Calculated properties

According to r²SCAN with HSE06 band edges, N vacancy in ZnAl2GeN4 (space group I-42m) has a (2+/3+) thermodynamic transition level above the valence band edge of 0.37 eV, a (2+/3+) thermodynamic transition level below the conduction band edge of 3.86 eV, a (+/2+) thermodynamic transition level above the valence band edge of 0.55 eV, a (+/2+) thermodynamic transition level below the conduction band edge of 3.68 eV, a (0/+) thermodynamic transition level above the valence band edge of 3.42 eV and a donor ionization energy (0/+) of 0.81 eV. At the r²SCAN with HSE06 band edges level, Ta vacancy in CsTa3O6(SeO3)2 (space group P-3m1) (site 2d at 1/3 2/3 0.3, in the growth that favours it most) shows a formation energy with the Fermi level at midgap of 3.94 eV. At the r²SCAN+rVV10 with HSE06 band edges level, interstitial S in BiScS3 (space group P21/m) (in the growth that favours it most) (remark: further charges may be stable) shows a formation energy with the Fermi level at midgap of 0.75 eV. According to HSE06 hybrid DFT, a Sc–S defect pair (Sc_Al–S_N) in wurtzite AlN has a (0/+) thermodynamic transition level above the valence band edge of 4.88 eV and a donor ionization energy (0/+) of 0.72 eV.